Calculations on the (100) facet of Sr2InAs2 (space group Cmc21, #36) (thickness t = 8.6 Å) with PBEsol yield a specific surface energy of 0.61 J/m^2.
With PBEsol, we obtain for the (11-20) facet of Ba2TlPCl2 (space group P-6m2, #187) (thickness t = 6.7 Å) a specific surface energy of 0.43 J/m^2.
With HSE06, we obtain for the (101) surface of NbPd (space group P4/mmm) (13.8 Å film) (remark: doubtful: it includes the strain energy of another functional's geometry) a specific surface energy of 2.18 J/m^2.
Calculations on the (0001) surface of Ni3Au2In2 (space group R-3m) (6.7 Å film) with WC (remark: doubtful: it includes the strain energy of another functional's geometry) yield a specific surface energy of 1.49 J/m^2.